Within r²SCAN+SOC, the (11-20) surface plane of HfWSi2C4 in P3m1 (thickness t = 6.4 Å) is found to have a density of states within about 0.2 eV of the Fermi level of 0.150 states/eV per atom.
Mg2LaAs2 in P-3m1 was studied in MS0, where its density of states within about 0.2 eV of the Fermi level equals 0.350 states/eV per atom.
Within DFT-r2SCAN, the (100) surface plane of TiTa8 in I4/mmm (thickness t = 19.6 Å) is found to have a density of states within about 0.2 eV of the Fermi level of 1.220 states/eV per atom.
The (10-11) surface plane of Ti4C in R-3m (thickness t = 10.3 Å) was studied in DFT-PBEsol, where its density of states within about 0.2 eV of the Fermi level equals 1.076 states/eV per atom.
A (010)-oriented slab of Sc3Sb2Te (~12 Å thick ({110} of the parent cubic lattice), outermost Sb replaced by Bi) was studied in HSE03, where its density of states within about 0.2 eV of the Fermi level equals 0.542 states/eV per atom.
Sc2Te3 in C2/c was studied in DFT-PBEsol, where its density of states within about 0.2 eV of the Fermi level equals 0.088 states/eV per atom.
PtGaSi in P4/nmm was studied in rev-vdW-DF2, where its density of states within about 0.2 eV of the Fermi level equals 0.336 states/eV per atom.
Within MS-B86bl, the (11-20) surface plane of Mg4PtPdGe2 in P-6m2 (thickness t = 6.6 Å) is found to have a density of states within about 0.2 eV of the Fermi level of 0.445 states/eV per atom.
Within DFT (LDA), Nb4B2SnS in P-6m2 is found to have a density of states within about 0.2 eV of the Fermi level of 0.401 states/eV per atom.
The (110) surface plane of Y2AgSe in Cmcm (thickness t = 3.9 Å) was studied in r²SCAN+SOC, where its density of states within about 0.2 eV of the Fermi level equals 1.070 states/eV per atom.
Within HISS, TaNbMoMn in P4mm is found to have a density of states within about 0.2 eV of the Fermi level of 0.626 states/eV per atom and a mean Fermi velocity of 5.027 10⁵ m/s.
The (100) surface plane of LaPt3Sb in I4mm (thickness t = 10.4 Å) was studied in r²SCAN+D3(BJ), where its density of states within about 0.2 eV of the Fermi level equals 0.488 states/eV per atom.
A (100)-oriented slab of ZrAgAl (thickness: approx. 11 Å) was studied in DFT (LDA), where its density of states within about 0.2 eV of the Fermi level equals 0.781 states/eV per atom.
Within DFT-HSE06, the (11-20) surface plane of Co3PdNi in R3m (thickness t = 6.4 Å) (remark: doubtful: the run may have ended in a false, metastable or unconverged electronic or spin state) is found to have a density of states within about 0.2 eV of the Fermi level of 0.168 states/eV per atom, a spin polarisation near the Fermi level of 37.38 % and a largest spin moment on one atom of 2.224 μB.
Within SG4, the (11-20) surface plane of LuLaO2 in R-3m (thickness t = 6.7 Å) is found to have a density of states within about 0.2 eV of the Fermi level of 0.549 states/eV per atom.
A sheet of TaPtSe3Te in Cm (4 layers) was studied in r²SCAN+SOC, where its density of states within about 0.2 eV of the Fermi level equals 0.555 states/eV per atom.
The (110) surface plane of TaNbNi in Fmmm (thickness t = 8.4 Å) was studied in HSE12s, where its density of states within about 0.2 eV of the Fermi level equals 0.666 states/eV per atom.
Within DFT-PBEsol, a (10-10)-oriented slab of LaNi2Ga (slab thickness of about 11 Å, indexed in the ordered cell, La atoms nearest the surface replaced with Lu) is found to have a density of states within about 0.2 eV of the Fermi level of 0.804 states/eV per atom.
Within DFT-r2SCAN, the (11-20) surface plane of Co2NiAl4 in R3m (thickness t = 4.1 Å) is found to have a density of states within about 0.2 eV of the Fermi level of 0.525 states/eV per atom and a largest spin moment on one atom of 1.746 μB.
The (110) surface plane of TaCoAl2 in P4/mmm (thickness t = 10.0 Å) was studied in DFT-HSE06, where its density of states within about 0.2 eV of the Fermi level equals 0.345 states/eV per atom, its spin polarisation near the Fermi level equals -7.77 % and its largest spin moment on one atom equals 1.666 μB.
Within DFT (LDA), a (10-10)-oriented slab of RbVBr3 (ca. 13 Å thick, outermost rubidium exchanged for cesium) is found to have a density of states within about 0.2 eV of the Fermi level of 0.260 states/eV per atom, a spin polarisation near the Fermi level of 32.21 % and a largest spin moment on one atom of 2.750 μB.
Within r²SCAN+SOC, a two-dimensional structure of WOF3 in Cmcm (number of layers: 2) is found to have a density of states within about 0.2 eV of the Fermi level of 0.604 states/eV per atom.
Within DFT-r2SCAN, the (100) surface plane of SrMgGaGe2 in I-4m2 (thickness t = 8.6 Å) is found to have a density of states within about 0.2 eV of the Fermi level of 0.411 states/eV per atom.
The (110) surface plane of Ba4Mg5Y in P4/mmm (thickness t = 11.6 Å) was studied in DFT-HSE06, where its density of states within about 0.2 eV of the Fermi level equals 0.944 states/eV per atom.
Within BLYP+U+SOC, a (100) film of LaCoNiAs2 (about 8 Å thick) is found to have a density of states within about 0.2 eV of the Fermi level of 0.835 states/eV per atom, a largest spin moment on one atom of 0.520 μB and a largest orbital moment on one atom, in size of 0.047 μB.
Within DFT-PBEsol, the (100) surface of HfMoGe in Pnma (3.5 Å film) is found to have a density of states within about 0.2 eV of the Fermi level of 1.012 states/eV per atom.
Within DFT-r2SCAN, Y2RhSi2 in C2/m is found to have a density of states within about 0.2 eV of the Fermi level of 0.599 states/eV per atom.
The (10-10) surface plane of Y3Rh2PdIn3 in P-62m (thickness t = 12.9 Å) was studied in DFT-PBEsol, where its density of states within about 0.2 eV of the Fermi level equals 0.709 states/eV per atom.
The (100) surface plane of MnAuAg in I4mm (thickness t = 5.0 Å) was studied in DFT-r2SCAN, where its density of states within about 0.2 eV of the Fermi level equals 0.494 states/eV per atom, its spin polarisation near the Fermi level equals -29.65 % and its largest spin moment on one atom equals 4.348 μB.
The (11-20) surface of BaCuSi in P-6m2 (6.2 Å film) was studied in TM, where its density of states within about 0.2 eV of the Fermi level equals 0.674 states/eV per atom.
Within HSEsol, the (010) surface plane of TaSiC2 in Cm (thickness t = 8.1 Å) is found to have a density of states within about 0.2 eV of the Fermi level of 0.261 states/eV per atom.
Within HSE03, the (001) surface of TaSn in P213 (8.1 Å film) is found to have a density of states within about 0.2 eV of the Fermi level of 0.429 states/eV per atom.